DFT results

Ba₆SrPdSn₈O₂₄ (space group Pmm2); r²SCANh; calculated band gap: 2.2 eV
SiB₄O₈ (space group I4̄); HSE06; calculated band gap: 7.6 eV
Pt₈PSe₇ (space group R3m); r²SCAN; calculated band gap: 0.0 eV
Lu₂Mg₃O₆ (space group Cmc2₁); HSE06; calculated band gap: 5.4 eV
KY3H4F6 (space group Fm-3m); HSE06; calculated band gap: 4.4 eV
LuNb₃O₆ (space group P6̄2m); r²SCAN; calculated band gap: 1.4 eV
LiZrNiIn (space group F4̄3m); HSE06; calculated band gap: 0.8 eV
MgCdBe2S4 (space group C2221); HSE06; calculated band gap: 4.0 eV
Li6InN3 (space group P-1); G0W0 with spin-orbit coupling; calculated band gap: 2.8 eV
InAl(BO3)2 (space group R-3); evGW0; calculated band gap: 7.4 eV
Ag₂Au₄Ga₃Al₃O₁₂ (space group Pc); HSE06; calculated band gap: 2.4 eV
Y₄Ga₂O₉ (space group P2₁/c); HSE06; calculated band gap: 5.2 eV
Zr₂O(AsO₄)₂ (space group Cmce); r²SCAN0; calculated band gap: 7.5 eV
ZnAl2SiN4 (space group Pmc21); DD-r²SCANH with spin-orbit coupling; calculated band gap: 5.9 eV
Sn₂₈O₄₁Se (space group P1); HSE06; calculated band gap: 3.3 eV
BiZnHf₂Ti₃NbO₁₆ (space group P1̄); r²SCAN+rVV10; calculated band gap: 1.7 eV